According to DFT (r2SCAN), tetragonal Cu$_2$ZnCl$_4$ [#111] (lattice parameters set to Cu$_2$ZnBr$_4$ values) has a calculated E$_g$ of 1.41 eV. According to DFT (r2SCAN), orthorhombic Sr$_2$Mg$_2$HfScPt$_4$ [#21] has a density of states within about 0.2 eV of the Fermi energy of 0.461 states/eV per atom. According to hybrid DFT (HSE06), rhombohedral BTO has a calculated E$_g$ of 3.96 eV. In the lab, BaTiO3 (P4mm) shows a band gap of 3.2 eV (undoped). At the M11-L level, cubic V$_3$Ru [#225] shows a density of states within about 0.2 eV of the Fermi energy of 0.615 states/eV per atom and a Fermi-surface average of v$_F$ of 4.182 10⁵ m/s. At the PET-OMAD-S (machine-learned potential) level, rhombohedral HfWTi$_2$C$_4$ [#160] shows a lowest ω$_{opt}$(Γ) (< 0 if imaginary) of 96.35 cm^-1. According to hybrid DFT (HSE06), orthorhombic CuAuSn$_8$ [#21] has a calculated E$_g$ of 0.00 eV. At the DFT-PBEsol level, tetragonal Y$_2$SnAlC [#123] (remark: without LO-TO splitting) shows a highest phonon wavenumber at q = 0 (without LO–TO splitting) of 702 cm^-1. At the DFT (r2SCAN) level, orthorhombic V$_2$N (divanadium nitride) [#58] shows a density of states within about 0.2 eV of the Fermi energy of 0.597 states/eV per atom. According to hybrid DFT (HSE06), tetragonal In$_2$STe$_2$ [#109] has an average volume per atom of 41.3 Å^3/atom. According to DFT (r2SCAN), trigonal SrWF$_6$ [#149] has an enthalpy of formation of -3.06 eV/atom. According to PET-OMat-S+D3(BJ) (machine-learned potential), rhombohedral CsBrF$_6$ (caesium hexafluorobromate) [#166] (under biaxial strain of +1.5% in the (11-20) plane) has a lowest ω$_{opt}$(Γ) (< 0 if imaginary) of 27.96 cm^-1. At the mBEEF level, tetragonal GdCo$_2$Si$_2$ [#123] (lattice parameters set to GdIr$_2$Si$_2$ values) shows a magnetic moment of 0.16 μB per atom.